Computed values

According to r²SCAN+rVV10//rev-vdW-DF2, the reaction MoCl5* → MoCl4* + Cl* on Mo(321) precovered with 5.4 Si per nm² (1.11 nm² cell) (remark: the same calculation in rev-vdW-DF2 missed its lab check on clean surfaces' barriers; the clean surface was searched harder than the layer; the clean surface's value is doubtful) has a change in transition-state energy from the clean surface, with both energies relative to the gas of 3.17 eV.
According to RPBE//rev-vdW-DF2, the reaction Rh(MeCp)(chd)* → Rh(MeCp)* + chd* on Rh(111) precovered with 7.6 O per nm² (1.57 nm² cell, chd: 1,3-cyclohexadiene) (remark: the layer has a lower arrangement that the search missed; the search may have missed a lower arrangement of the layer; DFT didn't follow the whole path; it binds differently on the clean surface; the clean surface's value is doubtful) has a change in transition-state energy from the clean surface, with both energies relative to the gas of -0.20 eV.
According to rev-vdW-DF2, the reaction Ru(cymene)(chd)* + O* → Ru(cyclo[C(CH(CH3)2)CHCHC(CH2)CHCH])(chd)* + OH* on Ru(0001) precovered with 5.0 O per nm² (1.59 nm² cell, chd: 1,3-cyclohexadiene, cymene: p-cymene) (remark: this method missed its lab check on clean surfaces' barriers; the clean surface's cell may differ in width) has a change in transition-state energy from the clean surface, with both energies relative to the gas of 0.85 eV.
At the optB88-vdW//rev-vdW-DF2 level, CH₃CH₂OH(ads) → CH₂CH₂OH(ads) + H(ads) on Me-amd-precovered (2.5 nm⁻²) Ir(111) (1.61 nm² cell, Me-amd: N,N'-dimethylacetamidinate) (remark: the same calculation in rev-vdW-DF2 missed its lab check on clean surfaces' barriers; it binds differently on the clean surface; the clean surface's cell may differ in width) shows a change in transition-state energy from the clean surface, with both energies relative to the gas of 0.31 eV.
At the optB88-vdW//rev-vdW-DF2 level, the reaction Al(CH3CH(CH2)CH3)3* → Al(CH3CH(CH2)CH3)2* + CH3CH(CH2)CH3* on Al-terminated RuAl(100) precovered with 1.9 (EtCp) per nm² (1.61 nm² cell) (remark: the same calculation in rev-vdW-DF2 missed its lab check on clean surfaces' barriers; counts from the reactant's rearranged layer; the top may be too high, as its layer is in a higher form than the reactant's; the search may have missed a lower arrangement of the layer; the clean surface was searched harder than the layer; it binds differently on the clean surface) shows a change in transition-state energy from the clean surface, with both energies relative to the gas of 0.55 eV.
At the RPBE//rev-vdW-DF2 level, dissociation of adsorbed Si₃H₈ into SiH₃SiHSiH₃* and H* on the Co/Si-terminated (100) surface of CoSi at a Cp precoverage of 1.9 nm⁻² (1.56 nm² cell) (remark: the clean surface's cell may differ in width; the clean surface's value is doubtful) shows a change in transition-state energy from the clean surface, with both energies relative to the gas of 0.67 eV.